In4Ga2P3SbAs2 (space group Cm, monoclinic) / PBEsol / ΔH_mix relative to In4Ga2P3Sb3 (Cm) and In4Ga2P3As3 (Cm): 10.47 meV atom⁻¹